rhombohedral Y3Ni8Ag (space group R3m), Sr on the Y site (next to 12 Ni and 4 Y), 1 in 9 by DFT-r2SCAN -> density of states within about 0.4 eV of the Fermi energy 0.798 states/eV per atom
tetragonal Ti2MnPt2CuAl2 (space group P-4m2), neutral vacancy on the Cu sublattice, 32-atom cell by DFT-r2SCAN -> density of states within about 0.4 eV of the Fermi energy 0.330 states/eV per atom
Hf2InC (space group R3m) by DFT-PBEsol -> density of states within about 0.4 eV of the Fermi energy 0.307 states/eV per atom
CaGa4 (space group Fmmm) by DFT-PBEsol -> density of states within about 0.4 eV of the Fermi energy 0.238 states/eV per atom